Experiment gives unstrained GeO2 (rutile, P42/mnm) a band gap of 4.68 eV. At the B3LYP level, tetragonal GeO2 (-2% [110] uniaxial strain) shows a computed VBM–CBM gap of 4.1 eV. At the PBEsol level, tetragonal AgPtHf (I4mm) shows a K0 of 172 GPa. According to r2SCAN+D4, rhombohedral Sb4Se3 (R-3m) has a computed VBM–CBM gap of 0.0 eV. At the PET-OMAD-S (machine-learned potential) level, LiTaO2 (P63/mmc) shows a lowest optical phonon frequency at Γ (imaginary shown as negative) of 51.07 cm-1. According to LDA, orthorhombic AuNb (Pmma) has a formation energy per atom of -0.2 eV per atom. At the r2SCAN+rVV10 level, triclinic SnGe7Si4 (P1) (remark: doubtful: it includes the strain energy of another functional's geometry) shows a formation energy per atom of 0.0 eV per atom. At the PET-OMat-S+D3(BJ) (machine-learned potential) level, CsAgCaTe2 (I-4m2) shows an atomic volume of 36 A^3/atom. At the rVV10 level, orthorhombic Hg2Cl3I (Pmm2) shows an atomic volume of 30 A^3/atom. At the r²SCAN level, MoRu (Pmma) (on the lattice of MoPt) (remark: doubtful) shows an average Fermi velocity of 3.519 10⁵ m/s. According to PBEsol, trigonal La3Sb2S (P-3m1) has a K0 of 65 GPa. According to SevenNet-0 (machine-learned potential), rhombohedral AuIr3 (R-3m) (remark: without LO-TO splitting) has a highest Γ-point phonon frequency of 140 cm-1. At the TASK level, orthorhombic Zn4CdS3Te2 (Imm2) shows an effective mass of electrons of 0.20 mₑ.